Computed values

formula	space group	method	absorption of a small sphere in water (400 to 700 nm) [μm²/μm³]	absorption of a small sphere in water (700 to 1350 nm) [μm²/μm³]
Mg$_{2}$Ni$_{3}$Ga	R$\bar{3}$m	r²SCAN	22	3.8
Y4Ir2Zn	R-3m	r²SCAN	20	8.4
ScRhPt6	P4/mmm	r²SCAN	11	3.8
ordered In$_{0.75}$Ga$_{0.25}$	P4/mmm	r²SCAN	3.4	0.92
VNbHf<sub>2</sub>Ge<sub>2</sub>	No. 71	r²SCAN	14	4.7
TiV$_{2}$Ir	F$\bar{4}$3m	r²SCAN	9.8	3.6
Er$_{3}$Pd$_{7}$P$_{4}$	C2/m	r²SCAN	15	6.8
Ta3RuN	Cmcm	r²SCAN	12	4.3